Calculated properties

beta-Si3N4, C_i, charge +3, spin 1/2, about Cs symmetry, nucleus: N with 1 C at 1.43 Å and 3 Si at 1.86 to 1.89 Å, 1.43 Å from the atom with the most spin, mean of 2 alike | PBEsol on HSE06 geometries | isotropic hyperfine parameter A_iso of ¹⁴N: 6.55 MHz | b(¹⁴N) in A∥ = a + 2b: 3.08 MHz | ¹⁴N nuclear quadrupole coupling constant: 2.16 MHz | net unpaired spin inside the atomic Voronoi polyhedron: 0.057 electrons
AlN, N_Al, charge +1, spin 1/2, about Cs symmetry, nucleus: N with 3 N at 1.44 to 1.45 Å, part of the defect and with the most spin | DD-PBE0 on HSE06 geometries | isotropic hyperfine parameter A_iso of ¹⁴N: 97.2 MHz | b(¹⁴N) in A∥ = a + 2b: 34.4 MHz | ¹⁴N nuclear quadrupole coupling constant: -4.63 MHz | net unpaired spin inside the atomic Voronoi polyhedron: 0.541 electrons